Calculated properties

According to r²SCAN+rVV10, monoclinic HS₂IO₈ (P2₁/c) has a band-gap shift per unit pressure of -14.0 meV/GPa, a calculated volume deformation potential of the band gap a_V of 0.26 eV, a calculated volume deformation potential of the minimum direct band gap of 0.51 eV and a bulk modulus of 18.8 GPa.
At the DFT (r2SCAN) level, Ca2InTaO6 (C2/m) shows a band-gap shift per unit pressure of 32.8 meV/GPa, a calculated volume deformation potential of the band gap a_V of -5.47 eV, a calculated volume deformation potential of the minimum direct band gap of -6.12 eV and a bulk modulus of 167 GPa.
According to DFT (r2SCAN), monoclinic SrPb(OH)₂Br₂ (Cm) has a band-gap shift per unit pressure of -27.1 meV/GPa, a calculated volume deformation potential of the band gap a_V of 0.76 eV, a calculated volume deformation potential of the minimum direct band gap of 0.46 eV and a bulk modulus of 28.0 GPa.
According to DFT (r2SCAN), orthorhombic CaNb₃O₆ (Immm) has a band-gap shift per unit pressure of -3.1 meV/GPa, a calculated volume deformation potential of the band gap a_V of 0.57 eV, a calculated volume deformation potential of the minimum direct band gap of -1.33 eV, a fractional change in magnetic moment per fractional change in volume of 1.59 and a bulk modulus of 182 GPa.
According to r²SCAN+rVV10, trigonal RbCaBiBr₆ (P312) has a band-gap shift per unit pressure of -123 meV/GPa, a calculated volume deformation potential of the band gap a_V of 1.53 eV, a calculated volume deformation potential of the minimum direct band gap of 1.45 eV and a bulk modulus of 12.4 GPa.
According to DFT (r2SCAN), orthorhombic SrHo₂O₄ (Pnma) (remark: 4f levels left out) has a band-gap shift per unit pressure of -4.9 meV/GPa, a calculated volume deformation potential of the band gap a_V of 0.61 eV, a calculated volume deformation potential of the minimum direct band gap of 0.61 eV and a bulk modulus of 124 GPa.
According to r²SCAN+rVV10, RbTaI6 (F-43m) has a band-gap shift per unit pressure of -170 meV/GPa, a calculated volume deformation potential of the band gap a_V of 1.97 eV, a calculated volume deformation potential of the minimum direct band gap of 1.91 eV and a bulk modulus of 11.6 GPa.
According to r²SCAN+rVV10, tetragonal Al₂Te₅ (I4/m) has a band-gap shift per unit pressure of -24.8 meV/GPa, a calculated volume deformation potential of the band gap a_V of 0.56 eV, a calculated volume deformation potential of the minimum direct band gap of 0.69 eV and a bulk modulus of 22.5 GPa.
According to DFT (r2SCAN), CsAu2F7 (C2/c) has a band-gap shift per unit pressure of -55.2 meV/GPa, a calculated volume deformation potential of the band gap a_V of 0.90 eV, a calculated volume deformation potential of the minimum direct band gap of 0.78 eV and a bulk modulus of 16.2 GPa.
According to DFT (r2SCAN), monoclinic K₂Cd₂O₃ (P2₁/c) has a band-gap shift per unit pressure of 19.9 meV/GPa, a calculated volume deformation potential of the band gap a_V of -1.08 eV, a calculated volume deformation potential of the minimum direct band gap of -1.08 eV and a bulk modulus of 54.0 GPa.
At the r²SCAN+rVV10 level, triclinic C₉H₁₅NO₇S (P1) shows a band-gap shift per unit pressure of 155 meV/GPa, a calculated volume deformation potential of the band gap a_V of -2.20 eV, a calculated volume deformation potential of the minimum direct band gap of -2.25 eV and a bulk modulus of 14.1 GPa.
According to DFT (r2SCAN), CaAl3(BO3)4 (R32) has a band-gap shift per unit pressure of -3.6 meV/GPa, a calculated volume deformation potential of the band gap a_V of 0.62 eV, a calculated volume deformation potential of the minimum direct band gap of 0.32 eV, a fractional change in magnetic moment per fractional change in volume of 0.16 and a bulk modulus of 174 GPa.
According to r²SCAN+U, rhombohedral Ti₈O₁₃ (R3̄) has a band-gap shift per unit pressure of -9.8 meV/GPa, a calculated volume deformation potential of the band gap a_V of 1.58 eV, a calculated volume deformation potential of the minimum direct band gap of 1.64 eV, a fractional change in magnetic moment per fractional change in volume of 0.33 and a bulk modulus of 162 GPa.
At the DFT (r2SCAN) level, BaCdO2 (Pnma) shows a band-gap shift per unit pressure of 14.4 meV/GPa, a calculated volume deformation potential of the band gap a_V of -1.34 eV, a calculated volume deformation potential of the minimum direct band gap of -1.70 eV and a bulk modulus of 93.3 GPa.
According to DFT (r2SCAN), monoclinic Ba₂La₂Ge₄O₁₃ (C2/c) has a band-gap shift per unit pressure of 53.1 meV/GPa, a calculated volume deformation potential of the band gap a_V of -3.80 eV, a calculated volume deformation potential of the minimum direct band gap of -3.95 eV and a bulk modulus of 71.5 GPa.
According to DFT (r2SCAN), monoclinic Ru₂O₂F₃ (C2/c) has a band-gap shift per unit pressure of -2.2 meV/GPa, a calculated volume deformation potential of the band gap a_V of 0.27 eV, a calculated volume deformation potential of the minimum direct band gap of 0.11 eV, a fractional change in magnetic moment per fractional change in volume of 0.22 and a bulk modulus of 119 GPa.
According to DFT (r2SCAN), hexagonal La₃MnInS₇ (P6₃) has a band-gap shift per unit pressure of -10.8 meV/GPa, a calculated volume deformation potential of the band gap a_V of 0.57 eV, a calculated volume deformation potential of the minimum direct band gap of 0.49 eV, a fractional change in magnetic moment per fractional change in volume of 0.15 and a bulk modulus of 53.0 GPa.
At the r²SCAN+rVV10 level, monoclinic Cs₂PaBr₂Cl₄ (C2/m) shows a band-gap shift per unit pressure of -7.2 meV/GPa, a calculated volume deformation potential of the band gap a_V of 0.12 eV, a calculated volume deformation potential of the minimum direct band gap of 0.12 eV, a fractional change in magnetic moment per fractional change in volume of 0.03 and a bulk modulus of 16.9 GPa.
At the r²SCAN+rVV10 level, orthorhombic Ba₂MnZrSe₅ (Cmc2₁) shows a band-gap shift per unit pressure of -51.7 meV/GPa, a calculated volume deformation potential of the band gap a_V of 2.18 eV, a calculated volume deformation potential of the minimum direct band gap of 1.68 eV, a fractional change in magnetic moment per fractional change in volume of 0.09 and a bulk modulus of 42.1 GPa.
At the DFT (r2SCAN) level, Ba4BiScTi4O15 (Cmmm) shows a band-gap shift per unit pressure of 12.1 meV/GPa, a calculated volume deformation potential of the band gap a_V of -2.12 eV and a bulk modulus of 175 GPa.
At the DFT (r2SCAN) level, rhombohedral K₆Be₄O(CO₃)₆ (R3̄) shows a band-gap shift per unit pressure of 128 meV/GPa, a calculated volume deformation potential of the band gap a_V of -3.99 eV, a calculated volume deformation potential of the minimum direct band gap of -3.81 eV and a bulk modulus of 31.3 GPa.
According to r²SCAN+U, monoclinic K₂FeF₅·H₂O (C2/c) has a band-gap shift per unit pressure of -17.4 meV/GPa, a calculated volume deformation potential of the band gap a_V of 0.50 eV, a calculated volume deformation potential of the minimum direct band gap of 0.49 eV, a fractional change in magnetic moment per fractional change in volume of 0.01 and a bulk modulus of 28.6 GPa.
According to r²SCAN+U, monoclinic Ba₃CrHf₂O₉ (C2/m) has a band-gap shift per unit pressure of 1.2 meV/GPa, a calculated volume deformation potential of the band gap a_V of -0.20 eV, a calculated volume deformation potential of the minimum direct band gap of -0.20 eV, a fractional change in magnetic moment per fractional change in volume of 0.64 and a bulk modulus of 170 GPa.
According to DFT (r2SCAN), monoclinic MnSc₂Se₂S₂ (Cm) has a band-gap shift per unit pressure of -62.2 meV/GPa, a calculated volume deformation potential of the band gap a_V of 3.78 eV, a calculated volume deformation potential of the minimum direct band gap of 3.78 eV, a fractional change in magnetic moment per fractional change in volume of 0.12 and a bulk modulus of 60.8 GPa.
According to r²SCAN+rVV10, hexagonal Na₃Sr₃GaP₄ (P6₃mc) has a band-gap shift per unit pressure of 3.5 meV/GPa, a calculated volume deformation potential of the band gap a_V of -0.15 eV, a calculated volume deformation potential of the minimum direct band gap of -0.15 eV and a bulk modulus of 41.9 GPa.
According to DFT (r2SCAN), BaSrMgSi2O7 (P21) has a band-gap shift per unit pressure of 57.2 meV/GPa, a calculated volume deformation potential of the band gap a_V of -5.25 eV, a calculated volume deformation potential of the minimum direct band gap of -5.09 eV and a bulk modulus of 91.8 GPa.
At the r²SCAN+rVV10 level, triclinic C₃₀H₂₈B₂N₂O₄ (P1̄) shows a band-gap shift per unit pressure of -82.0 meV/GPa, a calculated volume deformation potential of the band gap a_V of 0.99 eV, a calculated volume deformation potential of the minimum direct band gap of 0.90 eV and a bulk modulus of 12.1 GPa.
According to DFT (r2SCAN), monoclinic SrGe₂O₅ (C2/c) has a band-gap shift per unit pressure of 69.7 meV/GPa, a calculated volume deformation potential of the band gap a_V of -9.51 eV, a calculated volume deformation potential of the minimum direct band gap of -9.16 eV and a bulk modulus of 136 GPa.
At the DFT (r2SCAN) level, orthorhombic cerium(III) thioborate (Pna2₁) shows a band-gap shift per unit pressure of -14.9 meV/GPa, a calculated volume deformation potential of the band gap a_V of 0.83 eV, a calculated volume deformation potential of the minimum direct band gap of 0.76 eV, a fractional change in magnetic moment per fractional change in volume of 0.11 and a bulk modulus of 55.9 GPa.
According to DFT (r2SCAN), schaurteite (Ca₃Ge(SO₄)₂(OH)₆·3H₂O) has a band-gap shift per unit pressure of 74.4 meV/GPa, a calculated volume deformation potential of the band gap a_V of -4.12 eV, a calculated volume deformation potential of the minimum direct band gap of -4.12 eV and a bulk modulus of 55.3 GPa.
According to r²SCAN+rVV10, tetragonal SrAs₄ (P4₁2₁2) has a band-gap shift per unit pressure of -58.3 meV/GPa, a calculated volume deformation potential of the band gap a_V of 1.86 eV and a bulk modulus of 32.0 GPa.
According to r²SCAN+rVV10, SbS2 (C2/m) has a band-gap shift per unit pressure of -93.0 meV/GPa, a calculated volume deformation potential of the band gap a_V of 2.34 eV, a calculated volume deformation potential of the minimum direct band gap of 2.19 eV and a bulk modulus of 25.2 GPa.